DFT results

Si migration along the Si³⁺–Si³⁺–O path at the Si(001)/SiO2 interface (model B, entry path 3, Si–Si distance 2.26 Å, Si–O–Si angle 128°) was studied in PET-MAD (a learned potential), where its formation energy (reference: atom in c-Si) equals 4.08 eV and its diffusion barrier equals 0.278 eV.
interfacial P in -7.0%-strained Si(111)/SiO2 (hop path Si⁰→Si³⁺→O, model A, entry #13: r(Si–Si) = 2.34 Å, θ(Si–O–Si) = 133°) was studied in PET-MAD (a learned potential), where its formation energy (reference: atom in c-Si) equals 2.56 eV and its reaction energy of the hop equals 2.59 eV.